Computed values

At the mTASK level, the (010) surface of LuMoO4Cl in P-1 (11.9 Å film) shows a computed lowest direct bandgap of 4.122 eV. According to HSE06, the (010) R-Nb2O5 surface in No. 12 (9.6 Å film) has a computed lowest direct bandgap of 3.750 eV. Measurements on bulk Nb2O5 (orthorhombic, Pbam) find a band gap of 3.5 eV. At the PBEsol level, the (100) Sc5Ga2N7 surface in No. 12 (9.8 Å film) (remark: doubtful: this method may have relaxed the cell to another structure than the given one) shows a computed lowest direct bandgap of 1.162 eV. According to HSE06, the (110) surface of Ta2S3 in P21/m (5.7 Å film) has a computed lowest direct bandgap of 0.471 eV. According to HSE06, the (001) surface of SrN in C2/m (6.6 Å film) (remark: doubtful) has a computed lowest direct bandgap of 0.407 eV. According to HSEsol, InSeF in No. 12 has a computed lowest direct bandgap of 2.336 eV. At the HSE06+D3 level, ZrTeS4 in No. 12 shows a computed lowest direct bandgap of 1.496 eV. According to N12-SX, the (100) Rb2HgGeSe4 surface in No. 82 (11.6 Å film) has a computed lowest direct bandgap of 2.204 eV.